Simulation summary

Compound	Case	Method	Remark	Arrhenius activation energy of the reaction from the adsorbed state (250 °C) [eV]	Log10 of the rate constant of the reaction from the adsorbed state in s⁻¹ (250 °C)	Log10 of the reverse rate constant in s⁻¹ (250 °C)	Log10 of the reaction probability per collision (250 °C)
amorphous SiO<sub>2</sub> surface with an OH density of 4.1 nm⁻²	reaction O-H* + CoCp2 → O-Co(C5H5)* + CpH (CoCp2 = bis(cyclopentadienyl)cobalt) at a full inhibitor layer of (dimethylamino)trimethylsilane (bound by SiMe3(NMe2) + H* → SiC3H9* + C2H7N; 2.8 per nm²), less one molecule per cell,, 1.45 nm² cell, gas at 10 Pa	transition-state theory on HSE06-D3(BJ)//r²SCAN+rVV10	not checked against measurements; one patch of a glass that a learned potential made; the slab has a lower form; with estimated vibrations	1.53	-3.9	7.8	-13.7